DFT results

[transition-state theory on HSE06-D3(BJ)//r2SCAN+rVV10] amorphous SiO2 with 4.1 OH per nm², reaction O-[C3H9Si]* + Hf(OiPr)4 → O-Hf(OiPr)3* + [C3H9Si]OiPr (Hf(OiPr)4 = tetraisopropoxohafnium) at a full inhibitor layer of (dimethylamino)trimethylsilane (bound by SiMe3(NMe2) + H* → SiC3H9* + C2H7N; 2.8 per nm²), 1.45 nm² cell, gas at 10 Pa (remark: not checked against measurements; an unconfirmed saddle; one patch of a glass that a learned potential made; the slab has a lower form; with estimated vibrations): log k (base 10, k in s⁻¹) for the surface reaction from the adsorbed state at 250 °C = -13.2